Simulation summary

RhNiF$_6$ [No. 148] ((0001) biaxial strain, ε = +1.2%) was studied in PET-OMat-S (machine-learned potential), where its volume equals 13 Å³/atom.